1. trigonal ordered CdS0.5Se0.5 (P3m1), ε_[0001] = +3%, uniaxial: GW (G0W0 from LDA) calculated Eg 1.04 eV
2. Sn2CSi5 (Cmm2), -3% uniaxial strain along [100]: PBE0 calculated Eg 0.00 eV